First-principles data

Crystal, Symmetry, Theory, Result
trigonal Cd1 Sb1 Sc1 Te1, #156, DFT-HSE06, ΔE_f -0.77 eV/atom
Hf4In3, P6/mmm, "PBEsol, at 300 K with vibrations", vibrationally corrected PBEsol equilibrium volume at 300 K 21.21 Å^3/atom
rhombohedral Al3 Co1 O6, #148, r²SCAN+U, total magnetic moment per atom 0.00 μB/atom
cubic Cu1 Nd2 Zn1, #225, DFT-r2SCAN, elastic shear modulus 26 GPa; E 68 GPa